First-principles data

Within r2SCAN, P on C's site in 4H-SiC (space group P63mc) (4H polytype, quasi-cubic (k) C site, charge +1) is found to have an on-site force constant of P (softest direction) of 26.4 eV/Å², an on-site force constant of P (intermediate direction) of 26.4 eV/Å² and an on-site force constant of P (stiffest direction) of 27.1 eV/Å².